With DFT-r2SCAN, we obtain for HfMoN2 (P-6m2) a ΔH_f of -0.94 eV/atom.
Calculations on Ti2HfCN2 (P3m1, No. 156) with DFT-PBEsol yield a ΔH_f of -1.58 eV/atom.
With DFT-PBEsol, we obtain for NiMoRu2 (P-6m2, No. 187) a ΔH_f of 0.13 eV/atom.
Calculations on Ni2LaB2C (I4/mmm, No. 139) with PET-OMat-S (machine-learned potential) yield a ΔH_f of -0.46 eV/atom.
With MACE-MPA-0 (machine-learned potential), we obtain for Ga3PAs2 (I-4m2, No. 119) a ΔH_f of -0.37 eV/atom.
Calculations on ZnLiPS4 (I-4, No. 82) with r²SCAN+D4 (remark: doubtful: it includes the strain energy of another functional's geometry) yield a ΔH_f of -0.85 eV/atom.
Calculations on half-Heusler PtHfGe with DFT-PBEsol yield a ΔH_f of -1.00 eV/atom.
Calculations on NbTiMo2 (Fm-3m) with DFT-PBE yield a ΔH_f of -0.09 eV/atom.
Calculations on antiperovskite Sc3AlC (Pm-3m) with PET-OMAD-S (machine-learned potential) yield a ΔH_f of -0.63 eV/atom.
Calculations on Ta2HfC3 (P-3m1, No. 164) with DFT-r2SCAN yield a ΔH_f of -0.91 eV/atom.
With LAK, we obtain for Ti2RuAl5 (P4/mmm) (remark: doubtful: it includes the strain energy of another functional's geometry) a ΔH_f of -0.39 eV/atom.
With DFT-PBE, we obtain for CdNi3P (Pm-3m, No. 221) (remark: doubtful: it includes the strain energy of another functional's geometry) a ΔH_f of -0.08 eV/atom.
Calculations on AlCu2Pt (Fm-3m, No. 225) with DFT-PBEsol yield a ΔH_f of -0.36 eV/atom.
With DFT-PBEsol, we obtain for BiTlTe2 (R-3m, No. 166) a ΔH_f of -0.27 eV/atom.
Calculations on RhLaSi3 (I4mm, No. 107) with DFT-r2SCAN yield a ΔH_f of -0.87 eV/atom.
With WC, we obtain for TiZrN2 (P-6m2) a ΔH_f of -1.81 eV/atom.
With DFT (LDA), we obtain for CdMg2 (Fm-3m, No. 225) a ΔH_f of 0.01 eV/atom.
Calculations on VTiC2 (P4/mmm, No. 123) with MACE-MPA-0 (machine-learned potential) yield a ΔH_f of -0.71 eV/atom.
With PET-OMat-S (machine-learned potential), we obtain for KBiS2 (R-3m) a ΔH_f of -0.80 eV/atom.
With DFT-PBEsol, we obtain for cubic Li3Sb a ΔH_f of -0.65 eV/atom.
Calculations on NbSiC2 (P-4m2, No. 115) with revPBE (remark: doubtful: it includes the strain energy of another functional's geometry) yield a ΔH_f of 0.20 eV/atom.
Calculations on MoSeTe (R3m, No. 160) with PET-OMat-S+D3(BJ) (machine-learned potential) yield a ΔH_f of -0.46 eV/atom.
With DFT-PBEsol, we obtain for Mo2WTa (Fm-3m, No. 225) a ΔH_f of -0.14 eV/atom.
Calculations on RbO3Cl (R3m, No. 160) with DFT-r2SCAN yield a ΔH_f of -0.84 eV/atom. When it is measured, the formation enthalpy is -392.4 kJ/mol, or -0.8134 eV/atom (298 K).